First-principles data

Cs₂MgI₄ in I4/mmm, (100) surface plane, 5.8 Å thick film
functional: GGA-PBEsol
ionization potential: 5.35 eV

Co₂AlSi₂ in P3̄m1, Li substitutional on Co, 1 out of 12
functional: r2SCAN+rVV10
density of states within about 0.4 eV of the Fermi level: 0.266 states/eV per atom

HfZrAg₂, film with its surfaces parallel to the (110) planes, around 7 angstroms thick, outermost zirconium swapped out for titanium
functional: PBEsol+DMFT
largest lasting moment of a d shell in the paramagnet: 1.066 μB
largest instantaneous moment of a d shell: 1.886 μB
mass enhancement of the quasiparticles: 1.793

cubic CdO2 in Pa-3
functional: WC
shear modulus (Hill average): 37.10 GPa
Young's modulus (Hill average): 101.4 GPa
elastic constant C11: 187.9 GPa
elastic constant C12: 95.20 GPa
elastic constant C44: 31.95 GPa
Poisson's ratio (Hill average): 0.366

CrBO₄ in I4̄, (100) surface plane, 4.6 Å thick film
functional: HSE
ionization potential: 8.68 eV

Sc2TaNbO8 in C2, neutral Sc vacancy (site 1 of 2), 24-atom cell
functional: GGA-PBEsol
computed widest gap near the Fermi level: 2.833 eV
computed gap between filled and empty levels: 0.000 eV

silicon monotelluride in P3̄m1, two-dimensional (2D) nanosheet, 4 monolayers
functional: HSE03+SOC
work function: 3.82 eV

Au₄SiO₄ in P4₂/n
functional: SevenNet-l3i5+D3(BJ) (machine-learned potential)
remark: doubtful: it relaxed to a cell whose proportions differ from the given one's by over 8%
formation energy: -0.73 eV per atom

delta-Al₃Ni₂, Pt substitutional on Ni, 1 out of 12
functional: OFR2
density of states within about 0.4 eV of the Fermi level: 0.281 states/eV per atom

Mg3IrCu in Cmcm, (001) surface, 8.9 Å film
functional: HSE
work function: 3.82 eV

Cd₅ZnS₂Te₄ in Pm, neutral Zn self-interstitial, supercell size: 24 atoms, reference: pure elements
functional: GGA-PBEsol
formation energy: 1.86 eV

Rh₂InSn in I4/mmm, (100) surface plane, 4.4 Å thick film
functional: r²SCAN
density of states within about 0.2 eV of the Fermi level: 0.872 states/eV per atom